Calculations on AcWN3 [R3c] with DFT (r2SCAN) yield an electron effective mass of 0.76 m_0.